| formula | symmetry | case | method | remark | result |
|---|---|---|---|---|---|
| Mo$_4$Te$_5$Se$_2$S | - | atomically thin sheet | LDA | doubtful | ionization potential 5.2 eV |
| Ba2Sr3Pd | Immm | (100) surface, 6.6 Å film | PBEsol | - | density of states within about 0.2 eV of the Fermi level 1.234 states/eV per atom |
| W2Mo3S2Se8 | - | Al substituting for Mo (site 3 of 3) in a sheet, 1 in 6 | SCAN+rVV10 | - | largest spin moment on one atom 0.843 μB |
| orthorhombic Si$_2$GeSn | Imm2, no. 44 | V$_{\mathrm{Ge}}^{0}$, 32 atoms per supercell, pure elements as reference | PBEsol | - | defect formation energy 2.9 eV |
| orthorhombic La$_3$GeS$_2$ | Immm, no. 71 | (001) facet, 12.5 Å thick | PBEsol | - | density of states within about 0.2 eV of the Fermi level 0.348 states/eV per atom |
| HgS | Pmn21 | (100) surface, 3.8 Å film | r²SCAN | - | mean distance to the nearest neighbour 2.447 Å; distance between the film's outermost nuclei 2.308 Å; shortest distance between two atoms 2.447 Å |
| tetragonal Ti$_4$Fe intermetallic | I4/m, no. 87 | (100) facet, 3.5 Å thick | r²SCAN | - | mean distance to the nearest neighbour 2.440 Å; distance between the film's outermost nuclei 2.299 Å; shortest distance between two atoms 2.390 Å |
| Ge5Se6 | C2/m | - | r²SCAN | - | density of states within about 0.4 eV of the Fermi level 0.402 states/eV per atom |
| monoclinic MnRu$_5$ intermetallic | P2/m, no. 10 | - | PBEsol | - | density 11.90 g/cm³; mean distance to the nearest neighbour 2.609 Å; lattice constant a 4.569 Å; lattice constant b 2.648 Å; lattice constant c 6.460 Å; β of the conventional cell 90.17 ° |
| monoclinic Ag$_4$Sn$_2$Se$_5$ (silver tin selenide) | C2/m, no. 12 | Bi$_{\mathrm{Sn}}$, 1-in-6 replacement | r²SCAN | - | lattice constant a 7.310 Å; lattice constant b 4.222 Å; lattice constant c 18.39 Å; mean distance from the doped site to its 6 nearest neighbours 2.971 Å; change in volume per atom 1.111 % |
| monoclinic Pt$_2$AgSe$_4$ (platinum silver selenide) | P2/m, no. 10 | Br$_{\mathrm{Se}}$ (next to 1 Ag and 3 Pt), 1-in-16 replacement | r²SCAN | - | lattice constant a 6.577 Å; lattice constant b 7.514 Å; lattice constant c 7.194 Å; mean distance from the doped site to its 4 nearest neighbours 2.671 Å; change in volume per atom 1.004 % |
| Ca2CoPtN | P4/mmm | neutral Co vacancy, 30-atom cell | r²SCAN+rVV10 | doubtful | spin polarisation near the Fermi level -52.52 %; net spin moment of the cell 6.994 μB; largest spin moment on one atom 1.827 μB |
| rhombohedral RbBrF$_6$ | R-3m, no. 166 | - | r²SCAN | - | volume 16 Å³ per atom |
| orthorhombic LiLaSn$_2$ intermetallic | Cmcm, no. 63 | (001) facet, 11.3 Å thick | PBEsol | - | density of states within about 0.2 eV of the Fermi level 0.451 states/eV per atom |
| Li2PbGeS2Se2 | P2 | - | PBEsol | - | mean electron mass 0.34 electron masses |
| Mg2Cd3Se2Te3 | I-4m2 | (100) surface, 8.9 Å film | PBEsol | - | ionization potential 5.6 eV |